Calculations on Ga₇As₃Sb₄ [R3, #146] with r²SCAN yield an atomic volume of 26.1 Å^3/atom. Calculations on SrCoF₆ [R3̄m, #166] with PBEsol (remark: doubtful) yield an atomic volume of 12.0 Å^3/atom.